Simulation summary

DFT-PBEsol predicts that Ga2AlP2As (Imm2) has a longitudinal sound speed in the polycrystalline material of 5.998 km/s, a polycrystalline shear wave velocity of 3.446 km/s and an elastic-constant Debye temperature T_D of 412.9 K.

DFT-PBEsol gives Cu2NaPSe3S (Cm, No. 8) a longitudinal sound speed in the polycrystalline material of 4.067 km/s, a polycrystalline shear wave velocity of 1.999 km/s and an elastic-constant Debye temperature T_D of 243.0 K.

DFT-PBEsol gives PtRuLa2Si6 (Amm2, No. 38) a longitudinal sound speed in the polycrystalline material of 5.594 km/s, a polycrystalline shear wave velocity of 3.119 km/s and an elastic-constant Debye temperature T_D of 395.7 K.

hybrid DFT (HSE06) gives SnZnBa2 (Fm-3m, No. 225) a longitudinal sound speed in the polycrystalline material of 3.131 km/s, a polycrystalline shear wave velocity of 1.916 km/s and an elastic-constant Debye temperature T_D of 188.9 K.